Calculated properties

crystal & symmetry & case & functional & remark & result \\
\hline
Heusler GaMnRu$_{2}$ & - & (331) surface & r2SCAN meta-GGA & - & surface energy 2.66 J/m² \\
Al2Ge2TeSe & R3m & - & r2SCAN+rVV10 & - & bulk modulus 35 GPa \\
FeCN$_{3}$H$_{6}$Se$_{2}$ & P$\bar{1}$ & - & HSE06 hybrid DFT & - & theoretical band gap 2.54 eV \\
ordered Sn$_{0.6}$Ge$_{0.4}$ & I4$_{1}$/amd & - & r2SCAN meta-GGA & - & formation energy 0.04 eV per atom \\
Ti4CN & P21/c & - & r2SCAN+DMFT at 600 K with a fixed double counting, paramagnetic & - & paramagnet's gap by DMFT 0.0 eV; mass enhancement by DMFT 1.15; electronic heat capacity coefficient γ by DMFT, per formula unit 8.7 mJ/(mol K²); largest instantaneous local moment along one axis by DMFT 1.56 μB; paramagnet's largest lasting local moment along one axis by DMFT 0.08 μB \\
ZrPdCoO$_{6}$ & P2/c & - & r2SCAN+U & - & volume 11.3 Å³ per atom \\
In$_{2}$Ge$_{3}$Sb$_{2}$ & P3 & - & r2SCAN+rVV10 & - & density 5.50 g/cm³; energy above competing phases 79 meV/atom; cohesive energy 3.33 eV/atom; states at Fermi level 0.11 per eV per atom \\
nickel sesquioxide & R$\bar{3}$c & - & a test of r2SCAN+U's magnetic order (no splitting calculated) & not an altermagnet & mean altermagnetic splitting in HSE06 0.000 eV \\